* Ti2Fe4GaAl (P4/mmm): DFT-r2SCAN electrons per atom (filled shells, Ti 3d) 2.9, band centre from the Fermi level (filled shells, Ti 3d) -2.05 eV, electrons per atom (filled shells, Fe 3d) 6.9, band centre from the Fermi level (filled shells, Fe 3d) -1.80 eV, electrons per atom (filled shells, Ga 4s) 1.2, band centre from the Fermi level (filled shells, Ga 4s) -7.47 eV
* Ni$_5$Si$_3$ (C2/c): DFT-r2SCAN electrons per atom (filled shells, Ni 3d) 8.9, band centre from the Fermi level (filled shells, Ni 3d) -2.56 eV, electrons per atom (filled shells, Si 3p) 3.0, band centre from the Fermi level (filled shells, Si 3p) -4.78 eV
* CaLa$_2$Co (R$\bar{3}$m): DFT-r2SCAN electrons per atom (filled shells, La 5d) 2.3, band centre from the Fermi level (filled shells, La 5d) -1.59 eV, electrons per atom (filled shells, La 4f) 0.2, band centre from the Fermi level (filled shells, La 4f) -1.37 eV, electrons per atom (filled shells, Co 3d) 8.0, band centre from the Fermi level (filled shells, Co 3d) -1.58 eV
* CaLaIrCu (Amm2): DFT-r2SCAN electrons per atom (filled shells, Cu 3d) 9.8, band centre from the Fermi level (filled shells, Cu 3d) -3.13 eV